Task: estimate the N12 result for YRuCu (space group Imma) (+2% biaxial strain in the (001) plane).
Answer: N(E) within ~0.2 eV of E_F 0.725 states/eV per atom

Q: What does mTASK give for Li2AuCuTe2 (space group P-6m2)?
A: The N(E) within ~0.2 eV of E_F is 0.018 states/eV per atom.

Q: What does TM give for La5Al (space group Cmmm)?
A: The N(E) within ~0.2 eV of E_F is 1.339 states/eV per atom.

Task: estimate the BEEF-vdW result for NiVF6 (space group R-3) (remark: not the ground state).
Answer: N(E) within ~0.2 eV of E_F 0.695 states/eV per atom, spin polarisation near the Fermi level 99.38 % and highest spin moment of any atom 1.704 μB

Q: What does SCAN give for MnPt2 (space group Immm) (remark: not the ground state)?
A: The N(E) within ~0.2 eV of E_F is 0.962 states/eV per atom, the average Fermi velocity is 3.738 10⁵ m/s, the spin polarisation near the Fermi level is 31.55 % and the highest spin moment of any atom is 3.956 μB.

Q: What does vdW-DF2 give for RhGa2In (space group I-4m2)?
A: The N(E) within ~0.2 eV of E_F is 0.571 states/eV per atom and the average Fermi velocity is 5.082 10⁵ m/s.

Task: estimate the r2SCAN+SOC result for VPt4 (space group I4/m).
Answer: N(E) within ~0.2 eV of E_F 1.052 states/eV per atom

Q: What does LDA give for Mg4GaSn (space group P4/mmm)?
A: The N(E) within ~0.2 eV of E_F is 0.330 states/eV per atom.

Q: What does LDA give for FeOsRhGe (space group F-43m)?
A: The N(E) within ~0.2 eV of E_F is 0.939 states/eV per atom, the average Fermi velocity is 2.379 10⁵ m/s, the spin polarisation near the Fermi level is -46.82 % and the highest spin moment of any atom is 2.890 μB.

Task: estimate the PBEsol result for Nb4InGeN2 (space group P-6m2).
Answer: N(E) within ~0.2 eV of E_F 0.468 states/eV per atom, isotropic shear modulus μ (Hill approximation) 85.30 GPa, polycrystalline Young's modulus (Hill) 222.6 GPa, elastic tensor component C11 269.3 GPa, elastic tensor component C12 135.7 GPa and elastic tensor component C13 152.6 GPa

Task: estimate the OFR2 result for TiPdAl (space group P63/mmc) (+2% biaxial strain in the (0001) plane, other dimensions held).
Answer: N(E) within ~0.2 eV of E_F 0.734 states/eV per atom, total energy per atom referenced to zero strain 13.00 meV per atom and mean in-plane normal stress in the tension-positive convention 6.914 GPa

Task: estimate the HSE06 result for ScZrRhCu (space group F-43m) (under 12 GPa pressure).
Answer: N(E) within ~0.2 eV of E_F 0.561 states/eV per atom and average Fermi velocity 4.793 10⁵ m/s

Task: estimate the optB86b-vdW result for RuPt2AuAl2 (space group P-4m2) (on the lattice of RuPt2CuAl2).
Answer: N(E) within ~0.2 eV of E_F 0.642 states/eV per atom

Q: What does HSE06 give for Ca2Ru (space group Fm-3m)?
A: The N(E) within ~0.2 eV of E_F is 0.436 states/eV per atom and the average Fermi velocity is 2.917 10⁵ m/s.

Q: What does r2SCAN give for Pb3InO (space group Pm-3m)?
A: The N(E) within ~0.2 eV of E_F is 0.325 states/eV per atom.

Task: estimate the LDA result for zinc-blende cupric oxide (-1.2% axial strain in the [110] direction).
Answer: N(E) within ~0.2 eV of E_F 1.112 states/eV per atom, average Fermi velocity 2.937 10⁵ m/s, total energy per atom referenced to zero strain 0.255 meV per atom and uniaxial normal stress (compression negative) -0.606 GPa